Calculated properties

| formula | space group | functional | remark | magnetic moment [μ_B/atom] |
|---|---|---|---|---|
| Cl4Pu | I4_1/amd | r2SCAN+rVV10 | - | 0.80 |
| Ag2AlBS4 | I-42m | r2SCAN | - | 0.00 |
| KLaO4Zn2 | P-3m1 | r2SCAN | - | 0.00 |
| Au2ZnZr | Fm-3m | PBEsol | - | 0.00 |
| In2Ga3 | I4mm | r2SCAN | - | 0.00 |
| AsLi2Na | P6_3/mmc | r2SCAN | - | 0.00 |
| cubic CdO2 | Pa-3 | HSE06 | - | 0.00 |
| Sn2SeS | P4/mmm | r2SCAN+rVV10 | - | 0.00 |
| cubic antiperovskite Ca3NP | - | r2SCAN+rVV10 | - | 0.00 |
| BePdSi3 | P3m1 | r2SCAN | - | 0.00 |
| LiScSe2 | Pmmn | r2SCAN | - | 0.00 |
| N2ScTa | P6_3/mmc | r2SCAN | - | 0.00 |
| Sr3TiNb2O10 | Cmcm | PBEsol | - | 0.00 |
| InO3Ti | P-31m | r2SCAN | - | 0.00 |
| MgCd2TeO6 | R3 | HSE06 | - | 0.00 |
| BaF2O7Si2Y2 | P-1 | r2SCAN+rVV10 | - | 0.00 |
| BrSmTe | Pnma | r2SCAN | 4f moments left out | 0.00 |
| HgI4Li2 | Pm | r2SCAN | - | 0.00 |
| AgBGeSe4 | Pc | r2SCAN+rVV10 | - | 0.00 |
| MgNa2S4Ti | Pc | r2SCAN | - | 0.00 |
| O5SSr2TaTi | P4mm | r2SCAN | - | 0.00 |
| I3Lu | P6_3/mmc | r2SCAN+D4 | - | 0.00 |
| AlMgPt2 | P4/mmm | r2SCAN | - | 0.00 |
| AlNaSn | P4/nmm | r2SCAN | - | 0.00 |
| NOSc2 | Pmmn | r2SCAN | - | 0.00 |
| In3BO3 | P63/m | r2SCAN | - | 0.00 |
| C2N2Se2Zn | P2_12_12_1 | r2SCAN | - | 0.00 |
| C2N4Th | I4/mmm | r2SCAN+D4 | - | 0.00 |
| Be2Ge2Th | I4/mmm | PBEsol | - | 0.00 |
| H4Hg2I3N | P-42m | HSE06+D3 | - | 0.00 |
| AsPSe6Zn2 | R3 | r2SCAN+rVV10 | - | 0.00 |
| SSb2Se2 | R-3m | rev-vdW-DF2 | - | 0.00 |